Within r2SCAN, ZnMg2O3 (space group #164) is found to have a strain at the best match to 4H-SiC(0001) that keeps its symmetry of 2.9 %, a smallest cell that fits 4H-SiC(0001) within 2% of 98 Å², a strain at the best simple match to 4H-SiC(0001) that keeps its symmetry of 2.9 % and a strain at the best simple match to 4H-SiC(0001) of 2.9 %.

cubic KCl(100) on tetragonal PbTiO3(100) was studied in r²SCAN+rVV10 with HSE06 band edges, where its valence offset (film less substrate) equals -1.53 eV and its conduction offset (film less substrate) equals 2.21 eV.

Fm-3m Ni(111) on P63/mmc BN(0001) was studied in r²SCAN+rVV10 (remark: this method failed a lab check: work of separation), where its work of separation equals 1.02 J/m².

Within r²SCAN+rVV10, a PbFCl-type BaHCl(001)/cubic Li2AgSb(100) stack is found to have a work of separation of 0.367 J/m², a shortest distance across of 2.35 Å and an interface dipole of -0.631 eV.

a cubic TiN(100) contact to cubic InSb(100) was studied in r²SCAN+rVV10 with HSE06 band edges (remark: this method failed a lab check: a barrier's change between two metals on one substrate), where its electron barrier equals -0.190 eV and its hole barrier equals 0.407 eV.

Within r²SCAN+rVV10 with HSE06 band edges, cubic KZnF3(110) on orthorhombic ZrGeTe4(010) is found to have a valence offset (film less substrate) of -4.18 eV and a conduction offset (film less substrate) of 1.56 eV.

Within r²SCAN+rVV10, a fcc Pt(111)/hexagonal perovskite Ba5Ta4O15(0001) stack, fit 2 is found to have a shortest distance across of 3.03 Å and an interface dipole of 1.68 eV.

Within r²SCAN+rVV10, Pnma Ni2Si(101) on Pnma SrHfO3(001) (remark: this method failed a lab check: work of separation) is found to have a work of separation of 1.54 J/m².

Within r²SCAN+rVV10, P63mc GaN(11-20) on P-4m2 InGaP2(112) [zincblende (110)] is found to have a work of separation of 1.26 J/m², a shortest distance across of 1.78 Å and an interface dipole of -0.237 eV.

Within r²SCAN+rVV10, an AlB2-type YSi2(10-11)/tetragonal BaZrN2(001) stack, fit 2 (remark: this method failed a lab check: work of separation) is found to have a work of separation of 0.538 J/m².

a fcc Au(111)/tetragonal KN3(100) stack, fit 2 was studied in r²SCAN+rVV10, where its shortest distance across equals 2.42 Å and its interface dipole equals 1.18 eV.

C in Ag at 650 K was studied in r2SCAN, where its free energy of segregation to grain boundaries equals -0.191 eV, its segregation energy at the deepest site equals -0.491 eV and its volume added per dissolved atom equals 10.6 Å³.

a fcc Cu(111)/rhombohedral NaLuS2(0001) stack was studied in r²SCAN+rVV10, where its shortest distance across equals 2.69 Å and its interface dipole equals 1.81 eV.

Within r²SCAN+rVV10 with HSE06 band edges, a tetragonal Mo5Si3(110) contact to cubic C(110) (remark: this method failed a lab check: a barrier's change between two metals on one substrate) is found to have an electron barrier of 4.20 eV and a hole barrier of 1.10 eV.

Within r²SCAN+rVV10, a hexagonal Hf(10-11)/orthorhombic LaInO3(100) stack is found to have a shortest distance across of 2.05 Å and an interface dipole of 1.05 eV.

the LaScO3(100) (orthorhombic perovskite structure)/Na(110) interface was studied in r²SCAN+rVV10 with HSE06 band edges, where its electron barrier equals 1.42 eV.

Within r²SCAN+rVV10, a cubic CoSi(100)/cubic Ge(100) stack (remark: this method failed a lab check: work of separation) is found to have a work of separation of 2.05 J/m².

a hexagonal C(0001)/β-BaB2O4(11-20) stack was studied in r²SCAN+rVV10 (remark: this method failed a lab check: work of separation), where its work of separation equals 0.365 J/m².

I4/mcm CuAl2(110) on C2/c Y2SiO5(11-1) was studied in r²SCAN+rVV10 with HSE06 band edges (remark: this method failed a lab check: a barrier's change between two metals on one substrate), where its electron barrier equals 1.98 eV and its hole barrier equals 4.58 eV.

Within r²SCAN+rVV10 with HSE06 band edges, cubic SrTiO3(100) on orthorhombic Y3TaO7(010) is found to have a valence offset (film less substrate) of 0.117 eV and a conduction offset (film less substrate) of -1.61 eV.

the a-Al0.6Ge0.4O1.7/GaN interface was studied in r²SCAN with hybrid band edges (remark: a learned potential made the glass; this method failed a lab check: barrier for electrons), where its electron barrier equals 1.75 eV.

hexagonal WSe2(0001) on tetragonal FeGa3(111) was studied in r²SCAN+rVV10 with HSE06 band edges, where its valence offset (film less substrate) equals -0.533 eV and its conduction offset (film less substrate) equals -0.0380 eV.

the SrSnO3/KTaO3 heterojunction grown on LaAl0.25Sc0.75O3(001) was studied in a dielectric-dependent hybrid + spin-orbit coupling, where its hole barrier from the first layer into the second equals -0.436 eV, its calculated first layer's gap equals 4.54 eV and its calculated second layer's gap equals 3.78 eV.

an orthorhombic LiC(101)/cubic BaTe(100) stack, fit 2 was studied in r²SCAN+rVV10, where its work of separation equals 0.346 J/m², its shortest distance across equals 2.86 Å and its interface dipole equals -0.457 eV.

a rhombohedral HgIn(01-12)/rhombohedral Bi(01-12) stack was studied in r²SCAN+rVV10, where its work of separation equals 0.769 J/m², its shortest distance across equals 3.19 Å and its contact potential equals -0.00648 eV.

Within r²SCAN+rVV10 with HSE06 band edges, P-3m1 HfS2(0001) on C2/m In2Si2O7(010) is found to have a valence offset (film less substrate) of 0.282 eV and a conduction offset (film less substrate) of -2.65 eV.

Within r²SCAN+rVV10 with HSE06 band edges, trigonal Ag2BaS2(0001) on trigonal AgScSe2(0001), fit 2 is found to have a valence offset (film less substrate) of -0.734 eV and a conduction offset (film less substrate) of -0.0980 eV.

cubic BaSnO3(100) on pyrite-type RuTe2(100) was studied in r²SCAN+rVV10 with HSE06 band edges, where its valence offset (film less substrate) equals -1.17 eV and its conduction offset (film less substrate) equals 0.710 eV.

the β-Ga2O3/β-(AlxGa1−x)2O3 (x = 0.625) heterojunction grown on β-AlIn0.25Ga0.75O3(001) was studied in a dielectric-dependent hybrid + spin-orbit coupling (remark: this method failed a lab check: barrier for holes), where its hole barrier from the first layer into the second equals 0.195 eV.

Within r²SCAN+rVV10 with HSE06 band edges, half-Heusler ZrCoBi(110) on monoclinic HfSe3(001) is found to have a valence offset (film less substrate) of 0.492 eV and a conduction offset (film less substrate) of 0.961 eV.

Within r²SCAN+rVV10 with HSE06 band edges, cubic GaP(100) on cubic RuS2(100) is found to have a valence offset (film less substrate) of 0.669 eV and a conduction offset (film less substrate) of 1.13 eV.

Within r²SCAN+rVV10, a zinc-blende ZnTe(110)/orthorhombic BaSiO3(001) stack is found to have a work of separation of 0.371 J/m², a shortest distance across of 1.94 Å and an interface dipole of 1.86 eV.